DFT results

crystal; system; theory; remark; result
clean Si(001)-2×1 with one P atom at the nearest top-layer site of the same type, not bonded to the site; reaction SiH3CH3(g) → SiH2CH3* + H* (dissociative adsorption) at the two atoms of one dimer (bare Si and bare Si), surface cell area 2.36 nm²; transition-state theory on rev-vdW-DF2//r²SCAN+rVV10; r2SCAN+rVV10 missed its lab check on barriers; "log10 of the rate constant of crossing the barrier in s⁻¹ (from the adsorbed state, 800 °C) 10.3; log10 of the rate constant of crossing the barrier in s⁻¹ (from the adsorbed state, 1000 °C) 10.6"
a-SiO2 with 4.1 OH/nm²; etch step (*O)3Si(OH) + HF(g) + NH3(g) → (*O)3SiF + H2O(g) + NH3(g) (HF replacing OH, with NH3 as the proton's relay), Si site with initial Si–O bond lengths of 1.60, 1.63, 1.64 and 1.64 Å, cell area 1.45 nm²; transition-state theory on rev-vdW-DF2//r²SCAN+rVV10; "r2SCAN+rVV10 missed its lab check on barriers; a higher saddle may lie on the way; one patch of a glass that a learned potential made; one site of one small amorphous model; the products lie above the transition state; the surface is metastable, as it has a lower form"; "log10 of the rate constant of crossing the barrier in s⁻¹ (from the adsorbed state, 25 °C) -4.1; log10 of the rate constant of crossing the barrier in s⁻¹ (from the adsorbed state, 250 °C) 3.0; log10 of the rate constant of crossing the barrier in s⁻¹ (from the adsorbed state, 600 °C) 6.9"